Calculated properties

Er2MgGa2 in P4/mbm was studied in r²SCAN (remark: 4f moments left out), where its net magnetic moment μ equals 0.00 μB/atom.
Within r²SCAN+rVV10, the cubic YSb (100)/cubic NbO (100) interface is found to have a work of interfacial separation of 2.32 J/m^2, a smallest cross-interface atomic separation of 2.58 Å and a contact potential difference Φ(YSb) − Φ(NbO) of 0.714 eV.
Within r²SCAN+rVV10, I4/mcm V5Si3(100) on P-6m2 WC(10-10) is found to have a work of interfacial separation of 5.36 J/m^2, a smallest cross-interface atomic separation of 1.96 Å and a contact potential difference Φ(V5Si3) − Φ(WC) of -1.68 eV.
F-43m SiC(110) on Cc Cu2GeS3(010), fit 2 was studied in r²SCAN+rVV10, where its work of interfacial separation equals 2.04 J/m^2, its smallest cross-interface atomic separation equals 1.80 Å and its interface dipole potential step ΔV equals -0.146 eV.
the cubic Cu3TaSe4 (110)/cubic BaSnO3 (110) interface, lattice match 2 was studied in r²SCAN+rVV10, where its work of interfacial separation equals 1.05 J/m^2, its smallest cross-interface atomic separation equals 1.94 Å and its interface dipole potential step ΔV equals 1.50 eV.
Within r²SCAN, amorphous SiO2/HfO2 with an oxide layer of 75% Ti and 25% Sn (remark: a learned potential made the glass) is found to have a change in threshold voltage of -0.150 V, an additional thickness of 2.55 Å and a formation energy E_f per cation (crystalline oxide reference) of 0.380 eV.
Within r²SCAN+rVV10, Au(001) on ZrO2-ended BaZrO3(001) (cubic perovskite structure) is found to have an interfacial distance of 2.46 Å.
Within r²SCAN+rVV10, the cubic YPtSb (100)/hexagonal InGaO3 (10-12) interface is found to have a work of interfacial separation of 2.03 J/m^2, a smallest cross-interface atomic separation of 2.13 Å and an interface dipole potential step ΔV of -1.23 eV.
I4/mmm Sr2TiO4(001) on Fd-3m ZnAl2O4(100) was studied in r²SCAN+rVV10 with HSE06 band edges, where its barrier height for holes going from Sr2TiO4 to ZnAl2O4 equals 2.58 eV and its barrier height for electrons going from ZnAl2O4 to Sr2TiO4 equals 0.0768 eV.
Within r²SCAN+rVV10, the cubic GaSb (100)/tetragonal ZnAl2Te4 (100) interface is found to have a work of interfacial separation of 1.05 J/m^2, a smallest cross-interface atomic separation of 2.55 Å and an interface dipole potential step ΔV of -0.631 eV.
Within r²SCAN+rVV10, the cubic PrMg2 (110)/monoclinic BiSe2 (100) interface is found to have a smallest cross-interface atomic separation of 2.50 Å.
Within r²SCAN+rVV10, La2Zr2O7 in Fd-3m is found to have an interfacial adhesion work W_adh with Al(111) at the r²SCAN+rVV10 level of 0.98 J/m^2 and a r2SCAN+rVV10 wetting ratio with Al(111) of 0.445.
Within r²SCAN+rVV10, the GaSe (0001) (P63/mmc)/cubic Rb2S (111) interface is found to have a work of interfacial separation of 0.177 J/m^2, a smallest cross-interface atomic separation of 3.52 Å and an interface dipole potential step ΔV of 0.836 eV.
Within r²SCAN, α-MoSi2 is found to have a G-modulus of 196 GPa and a Young modulus of 454 GPa. Measurements on it find a shear modulus of 166.5 GPa (tetragonal, about 96% dense, 6.041 g/cc) and a Young's modulus of 406.9 GPa (ceramic, about 5% porosity).
the tetragonal CuGaSe2 (110)/cubic AlP (110) interface was studied in r²SCAN+rVV10, where its work of interfacial separation equals 1.70 J/m^2, its smallest cross-interface atomic separation equals 2.21 Å and its interface dipole potential step ΔV equals -0.0303 eV.
Within r²SCAN+rVV10, the rhombohedral SrCN2 (01-12)/tetragonal CuGaSe2 (110) interface is found to have a work of interfacial separation of 0.861 J/m^2, a smallest cross-interface atomic separation of 2.06 Å and an interface dipole potential step ΔV of -2.53 eV.
Fm-3m Ni(110) on P63mc CdS(11-20) was studied in r²SCAN+rVV10, where its smallest cross-interface atomic separation equals 2.23 Å and its interface dipole potential step ΔV equals 0.0266 eV.
the Al0.125In0.875P/MgTe0.1875S0.8125 heterojunction on a (110) InP substrate was studied in HSE06 + spin-orbit coupling, where its barrier height for holes going from Al0.125In0.875P to MgTe0.1875S0.8125 equals 0.814 eV, its calculated Eg(In0.875Al0.125P) equals 1.54 eV and its calculated Eg(MgS0.8125Te0.1875) equals 3.04 eV.
the tetragonal SrNb4O6 (001)/cubic Au (100) interface was studied in r²SCAN+rVV10, where its work of interfacial separation equals 1.68 J/m^2, its smallest cross-interface atomic separation equals 3.35 Å and its contact potential difference Φ(SrNb4O6) − Φ(Au) equals -3.38 eV.
Within r²SCAN+rVV10, the cubic Ba2MgWO6 (100)/orthorhombic SrBi2Ta2O9 (100) interface is found to have a smallest cross-interface atomic separation of 2.13 Å and an interface dipole potential step ΔV of -3.80 eV.
FeSi3 on top of ZrO2 was studied in r²SCAN with HSE06 band edges (remark: a learned potential made the glass; doubtful), where its ΦBp equals 3.96 eV.
the tetragonal Sn (100)/cubic TaN (100) interface, lattice match 2 was studied in r²SCAN+rVV10, where its work of interfacial separation equals 1.45 J/m^2, its smallest cross-interface atomic separation equals 2.95 Å and its contact potential difference Φ(Sn) − Φ(TaN) equals 1.03 eV.
Within r²SCAN+rVV10 with HSE06 band edges, the cubic LaAlO3 (100)/hexagonal GaN (11-20) heterointerface is found to have a barrier height for holes going from LaAlO3 to GaN of -1.98 eV and a barrier height for electrons going from GaN to LaAlO3 of -0.316 eV.
the TaN (10-10) (P-6m2)/orthorhombic AuSn4 (010) interface was studied in r²SCAN+rVV10, where its work of interfacial separation equals 0.978 J/m^2, its smallest cross-interface atomic separation equals 2.29 Å and its contact potential difference Φ(TaN) − Φ(AuSn4) equals 1.07 eV.